Calculations on GaSbSSe₃ (P1) with DFT (PBEsol) yield a lowest optical phonon at the zone centre (negative if imaginary) of 28.90 cm⁻¹.

Calculations on InAl4P3As2 (I-4m2) with PET-MAD-S 1.6 (machine-learned potential) yield a lowest optical phonon at the zone centre (negative if imaginary) of 59.78 cm⁻¹.